Compound & Space group & System & Functional & Remark & Result \\
\hline
C3H6N10O3 & P1 & at 6 GPa & r2SCAN+rVV10 & - & direction-averaged hole mass m_h (harmonic mean) 1.751 m0 \\
Mn6BGe2 & P-62m & - & SevenNet-l3i5 (machine-learned potential) & doubtful: it relaxed to a cell whose proportions differ from the given one's by over 8% & E_f -0.17 eV/atom \\